Simulation summary

With rev-vdW-DF2, we obtain for the reaction Mo(CH2CHCHCH2)* → Mo(CH2CHCCH2)* + H* on Mo(110) (remark: this method missed its lab check) an activation barrier from the adsorbed reactant of 0.90 eV. Calculations on Ru(CO)3* dissociation into Ru(CO)2* and CO* on Ru(0001) with r2SCAN+rVV10//rev-vdW-DF2 (remark: the same calculation in rev-vdW-DF2 missed its lab check; only an estimate, as no saddle converged) yield an activation barrier from the adsorbed reactant of 0.24 eV.